formula, symmetry, theory, result
PdInSn3, "C2/m, #12", DFT-r2SCAN, average Bader volume per Pd atom 20.9 Å3; average Bader volume per In atom 23.3 Å3; average Bader volume per Sn atom 26.3 Å3
Cu3CrTe3S, "R3m, #160", DFT-r2SCAN, average Bader volume per Cu atom 15.4 Å3; average Bader volume per Cr atom 11.8 Å3; average Bader volume per Te atom 36.1 Å3; average Bader volume per S atom 26.6 Å3
Sr3Pd4Sn4, "Immm, #71", DFT-r2SCAN, average Bader volume per Sr atom 20.4 Å3; average Bader volume per Pd atom 26.9 Å3; average Bader volume per Sn atom 29.1 Å3
LaMg2Au4Zn, "R-3m, #166", DFT-r2SCAN, average Bader volume per La atom 22.7 Å3; average Bader volume per Mg atom 6.1 Å3; average Bader volume per Au atom 28.4 Å3; average Bader volume per Zn atom 12.5 Å3
Ca6P2NS, "P2_1/c, #14", DFT-r2SCAN, average Bader volume per Ca atom 15.2 Å3; average Bader volume per P atom 44.2 Å3; average Bader volume per N atom 22.3 Å3; average Bader volume per S atom 33.6 Å3
NaPuO(AsO4), "C2/c, #15", r²SCAN+U, average Bader volume per Na atom 9.9 Å3; average Bader volume per Pu atom 16.5 Å3; average Bader volume per As atom 7.9 Å3; average Bader volume per O atom 17.6 Å3
In2GaBi2, "Ibam, #72", r²SCAN+rVV10, average Bader volume per In atom 24.6 Å3; average Bader volume per Ga atom 20.2 Å3; average Bader volume per Bi atom 31.1 Å3
Li6Mn5O10, Cm, r²SCAN+U, average Bader volume per Li atom 3.0 Å3; average Bader volume per Mn atom 8.7 Å3; average Bader volume per O atom 14.7 Å3
Ba8PtGa2, "C2/m, #12", DFT-r2SCAN, average Bader volume per Ba atom 38.1 Å3; average Bader volume per Pt atom 50.7 Å3; average Bader volume per Ga atom 52.1 Å3
spinel Dy2CdS4, -, r²SCAN+rVV10, average Bader volume per Dy atom 15.4 Å3; average Bader volume per Cd atom 21.1 Å3; average Bader volume per S atom 30.8 Å3
Sr2ScInTe5, "Cmc2_1, #36", r²SCAN+rVV10, average Bader volume per Sr atom 20.9 Å3; average Bader volume per Sc atom 12.3 Å3; average Bader volume per In atom 22.3 Å3; average Bader volume per Te atom 44.0 Å3
Zn2Mn(PO4)2, "P2_1/c, #14", r²SCAN+U, average Bader volume per Zn atom 10.6 Å3; average Bader volume per Mn atom 10.3 Å3; average Bader volume per P atom 2.8 Å3; average Bader volume per O atom 15.5 Å3